Calculated properties

crystal, case, theory, remark, calculated electronic band gap (counting any defect levels) [eV]
"vacancy-compensated Ba-doped HfO2 in the antipolar Pbca structure, 3.12% Ba on cation sites, 1.56% V_O on O sites", "clamped to the polar phase's (001) plane at +3% biaxial strain, in its own lowest orientation, one quasi-random Hf31BaO63 cell", PBEsol, not checked against measurements, 4.02